{"compound": "HfO2 in the polar orthorhombic Pca2_1 structure doped with Si at 3.12% of cation sites and containing uncompensated O vacancies at 3.12% of O sites", "system": "zero external stress, single Hf31SiO62 SQS cell, concerted ferroelectric switching via tetragonal geometry", "method": "DFT (PBEsol)", "remark": "the same calculation in r2SCAN+rVV10 missed its lab check; the tetragonal structure is distorted; real films switch at far lower fields", "ideal coercive field from the steepest point of the switching energy profile, forward [MV/cm]": 19.3, "intrinsic Ec from the steepest slope of the path (backward) [MV/cm]": 15.6}
{"compound": "wurtzite-structure AlN with an overall cation-site Sc fraction of 16.7% and the dopants filling adjacent cation layers along c in turn", "system": "stress-free Al40Sc8N48 supercell, coherent polarization reversal via the layered hexagonal structure", "method": "r2SCAN+rVV10", "remark": "this method missed its lab check; real films switch at far lower fields", "ideal coercive field from the steepest point of the switching energy profile, forward [MV/cm]": 24.1, "intrinsic Ec from the steepest slope of the path (backward) [MV/cm]": 24.2}
{"compound": "Al0.67Sc0.33N (wurtzite), Y content 8.33% of cation sites", "system": "film orientation (0001), biaxial strain -2%, one Al28Sc16Y4N48 SQS, switching path: uniform, via layered hexagonal", "method": "DFT (PBEsol)", "remark": "the same calculation in r2SCAN+rVV10 missed its lab check; real films switch at far lower fields", "ideal coercive field from the steepest point of the switching energy profile, forward [MV/cm]": 52.7, "intrinsic Ec from the steepest slope of the path (backward) [MV/cm]": 49.0}
{"compound": "Pca2_1 ZrO2:(Y,Si) with 6.25% Y and 3.12% Si on the cation sublattice and 1.56% charge-compensating V_O on the O sublattice", "system": "cell relaxed to zero stress, single Zr29Y2SiO63 SQS, all units switched together through Pbcm, oxygen penetrating the cation planes", "method": "r2SCAN+rVV10", "remark": "this method missed its lab check; real films switch at far lower fields", "ideal coercive field from the steepest point of the switching energy profile, forward [MV/cm]": 16.5, "intrinsic Ec from the steepest slope of the path (backward) [MV/cm]": 17.6}